First-principles data

* Ge7Si (P3m1), -2.25% uniaxial strain along [11-20]: PBEsol mean ε_trans 0.471 %
* MoNbN2 (molybdenum niobium nitride) (P-6m2), uniaxial strain ε = +0.8% along [0001]: PBE mean ε_trans -0.188 %
* TaMoPt2Se8 (tantalum molybdenum platinum selenide) (P-6m2), uniaxial strain ε = +0.8% along [1-100]: r2SCAN+rVV10 mean ε_trans -0.200 %
* Mg2SSe (P4/mmm), uniaxial strain ε = -0.75% along [110]: PBEsol mean ε_trans 0.163 %